At the r2SCAN+rVV10 level, tricarbonyl(trimethylenemethane)ruthenium adsorbed on a full inhibitor layer of benzoic acid (bound by PhCOOH + OH* → C7H5O2* + H2O; 0.7 per nm²) on model SiOCH: methylated a-SiO2, 2.8 Si-CH3 nm⁻², 1.4 OH nm⁻² (in-plane cell area 1.45 nm²) (remark: one patch of a glass that a learned potential made; the slab may have a lower form) shows a shortest distance from the molecule's H to the surface's Si of 2.93 Å, a height of the precursor's Ru above the undisturbed layer's top heavy atom of -0.6 Å and a net Bader charge of the adsorbed molecule of -0.01 e.